Simulation summary

Within vdW-DF-cx, Co2FeAl4 [I4mm] (remark: doubtful: it includes the strain energy of another functional's geometry) is found to have a heat of formation of -0.27 eV atom⁻¹. Within vdW-DF-cx, AgSnSb [F-43m] (remark: without LO-TO splitting) is found to have a highest phonon wavenumber at q = 0 (without LO–TO splitting) of 114 cm-1. Within r²SCAN, Sc3Cu2Si4 [C2/m] is found to have a heat of formation of -0.67 eV atom⁻¹. BaNiPb2 [Cmcm] (-1% uniaxial strain along [100]) was studied in HSE03, where its average DOS within approximately ±0.2 eV of the Fermi level equals 0.545 states/eV per atom, its strain energy per atom equals 0.435 meV per atom and its uniaxial stress (tension positive) equals -0.547 GPa. Within r²SCAN, rhodochrosite (manganese carbonate) [R-3c] (-1% uniaxial strain along [0001]) (remark: doubtful) is found to have a hole conductivity effective mass (directional harmonic mean) of 3.474 m_0. Within PBEsol+DMFT, Ti2Co3Al3 [P4mm] is found to have a maximum long-time d-shell magnetic moment in the paramagnetic phase of 0.150 μB, a maximum short-time (τ = 0) d-shell moment of 1.642 μB and a m*/m_band of 1.296. Fe5Ge [P-3m1] (+1% biaxial strain in the (11-20) plane) was studied in PET-OMat-S (machine-learned potential), where its strain energy per atom equals 2.007 meV per atom and its mean in-plane stress σ∥ (positive = tensile) equals 2.687 GPa. Within HSE06, CoNiPt2 [P-6m2] is found to have a heat of formation of -0.27 eV atom⁻¹. Hf5Zn2Al [I4/mmm] was studied in BEEF-vdW, where its average DOS within approximately ±0.2 eV of the Fermi level equals 0.883 states/eV per atom. Within r2SCAN+rVV10, WPtS4 [P2/m] is found to have an atomic volume of 19.2 A^3/atom. Within MACE-MPA-0 (machine-learned potential), Ni2Cu7Sn3 [Imm2] is found to have a heat of formation of -0.03 eV atom⁻¹. Mg6Pd8SbAs [P2/m] was studied in r²SCAN, where its smallest first-neighbour distance of arsenic equals 2.691 Å and its maximum first-shell bond length around arsenic equals 2.729 Å. In3Ga2P2Sb3 [C2] was studied in r²SCAN, where its heat of formation equals -0.28 eV atom⁻¹. AlPTe2Se2 [P1] was studied in PBEsol (remark: doubtful), where its hole conductivity effective mass (directional harmonic mean) equals 0.521 m_0. Within PBEsol, YOs2 [Fd-3m] is found to have an atomic volume of 17.6 A^3/atom. Within PBEsol, Ti2CoAl3 [Cmmm] is found to have an atomic volume of 14.4 A^3/atom. UNiP2 [P4/nmm] was studied in r2SCAN+SOC, where its net magnetic moment μ equals 0.32 Bohr magnetons per atom. Within MACE-MPA-0 (machine-learned potential), Sb2O2Se [Immm] is found to have a heat of formation of -0.84 eV atom⁻¹. Within PET-OMAD-S (machine-learned potential), BaRu2SiP [I4mm] is found to have an atomic volume of 19.5 A^3/atom. LaCoZn6 [P4/mmm] was studied in PET-OMat-S (machine-learned potential) (remark: not the ground state), where its elastic tensor component C44 equals 8.04 GPa, its polycrystalline Poisson's ratio ν (Hill average) equals 0.415, its polycrystalline longitudinal sound velocity equals 3.643 km/s, its S-wave velocity of the polycrystalline material equals 1.391 km/s and its θD from elastic constants equals 178.9 K. Within PBEsol0, LiYTi2O6 [R3] (+1% uniaxial strain along [11-20], other dimensions held) is found to have a calculated energy band gap of 5.53 eV. Cd2CrAl3O8 [R-3m] was studied in PET-OMat-S (machine-learned potential), where its elastic tensor component C44 equals 60.60 GPa, its polycrystalline Poisson's ratio ν (Hill average) equals 0.319, its polycrystalline longitudinal sound velocity equals 7.140 km/s, its S-wave velocity of the polycrystalline material equals 3.680 km/s and its θD from elastic constants equals 549.5 K. ScAl2Ga2N5 [I-4m2] was studied in PBEsol, where its hole conductivity effective mass (directional harmonic mean) equals 0.944 m_0. Within r²SCAN, Mg2Cu2BiSb [P-4m2] is found to have an elastic tensor component C33 of 106.4 GPa, an elastic tensor component C44 of 45.61 GPa, a polycrystalline Poisson's ratio ν (Hill average) of 0.269, a polycrystalline longitudinal sound velocity of 4.185 km/s, a S-wave velocity of the polycrystalline material of 2.354 km/s and a θD from elastic constants of 284.6 K.